DFT results

At the r2SCAN, from the optical spectrum level, NbV2O3 [P4/mmm, no. 123] shows an intraband plasma frequency of 2.79 eV. At the r2SCAN, from the optical spectrum level, iridium monoboride (IrB) [P-6m2, no. 187] shows an intraband plasma frequency of 5.21 eV. At the r2SCAN, from the optical spectrum level, cubic perovskite BaMoO3 shows an intraband plasma frequency of 3.17 eV. At the r2SCAN, from the optical spectrum level, Sc3VO [P4/mmm, no. 123] shows an intraband plasma frequency of 1.39 eV. According to r2SCAN, from the optical spectrum, BiTiWO6 [F-43m, no. 216] has an intraband plasma frequency of 4.05 eV. According to r2SCAN, from the optical spectrum, Ti6SiC4 [Cmcm] has an intraband plasma frequency of 2.98 eV. At the r2SCAN+rVV10, from the optical spectrum level, K5Ba2Te3 [R3m, no. 160] shows an intraband plasma frequency of 2.19 eV. According to r2SCAN, from the optical spectrum, Nd14Bi6O15 [Amm2, no. 38] has an intraband plasma frequency of 4.09 eV. According to r2SCAN, from the optical spectrum, LiYSnBi [P4/nmm] (wavelength: 1550, thickness: 10) has an intraband plasma frequency of 4.31 eV. According to r2SCAN, from the optical spectrum, Nb2Se [P4/nmm, no. 129] has an intraband plasma frequency of 2.91 eV. At the r2SCAN, from the optical spectrum level, Ba7Bi8O24 [P-4m2, no. 115] shows an intraband plasma frequency of 3.56 eV. According to r2SCAN+rVV10, from the optical spectrum, Ba7Sn4Sb3O21 [R-3m] has an intraband plasma frequency of 3.16 eV. According to r2SCAN, from the optical spectrum, Sc15Ti16N32 [P-4m2] (wavelength: 633, thickness: 10) has an intraband plasma frequency of 3.52 eV. According to r2SCAN, from the optical spectrum, NaAs [P4/mmm, no. 123] has an intraband plasma frequency of 8.20 eV. According to r2SCAN+rVV10, from the optical spectrum, Rb2Cu3Se3 [Cmcm, no. 63] has an intraband plasma frequency of 2.61 eV. According to r2SCAN, from the optical spectrum, Nb2WTe3S6 [Pmc21, no. 26] has an intraband plasma frequency of 2.81 eV. According to r2SCAN+rVV10, from the optical spectrum, In3SnO6 [R3, no. 146] has an intraband plasma frequency of 3.46 eV. According to r2SCAN+rVV10, from the optical spectrum, K3C4S [P3m1, no. 156] has an intraband plasma frequency of 2.51 eV. At the r2SCAN, from the optical spectrum level, Mg3Zr4NbN8 [R-3m, no. 166] shows an intraband plasma frequency of 4.59 eV. At the r2SCAN, from the optical spectrum level, LiSc2Ag [F-43m, no. 216] shows an intraband plasma frequency of 1.69 eV. According to r2SCAN, from the optical spectrum, Ca11Bi2O11 [Pmna, no. 53] has an intraband plasma frequency of 1.59 eV. According to r2SCAN, from the optical spectrum, Ca4ZrN3 [R-3m, no. 166] has an intraband plasma frequency of 3.08 eV. According to r2SCAN, from the optical spectrum, Sc3HfN4 [Pm-3m, no. 221] (wavelength: 633, thickness: 10) has an intraband plasma frequency of 5.08 eV. At the r2SCAN, from the optical spectrum level, Sc3Si5 [P-62m] shows an intraband plasma frequency of 3.40 eV. According to r2SCAN, from the optical spectrum, Zr3AlN [Cmcm, no. 63] has an intraband plasma frequency of 3.73 eV. According to r2SCAN, from the optical spectrum, HfZrCu [I4mm] (wavelength: 633, thickness: 10) has an intraband plasma frequency of 3.59 eV. According to PBEsol, from the optical spectrum, La4Al3 [P6/mmm, no. 191] (wavelength: 350, thickness: 10) has an intraband plasma frequency of 3.16 eV. At the r2SCAN, from the optical spectrum level, Ba2SrC6F5 [P3m1, no. 156] shows an intraband plasma frequency of 3.32 eV. According to r2SCAN, from the optical spectrum, Li5Cu12Al12 [I-43m] (wavelength: 1240, thickness: 10) has an intraband plasma frequency of 3.43 eV. According to r2SCAN, from the optical spectrum, Ca3InO2 [P63/mmc, no. 194] has an intraband plasma frequency of 3.77 eV. At the r2SCAN, from the optical spectrum level, Cu14ZnSi4 [I-42d, no. 122] shows an intraband plasma frequency of 4.26 eV. According to r2SCAN, from the optical spectrum, Y3CCl3 [I4132, no. 214] has an intraband plasma frequency of 2.02 eV.